DFT results

At the HSE06 level, cubic tungsten trioxide ((111)-plane biaxial strain: +2.4%) shows a calculated band-gap energy of 1.66 eV. Experimentally, unstrained WO3 (P21/c) has a band gap of 2.6 eV (bulk).

According to TM, Y2ScGa6 (space group P6/mmm) (remark: doubtful: it relaxed to a cell whose proportions differ from the given one's by over 8%) has a calculated band-gap energy of 0.00 eV.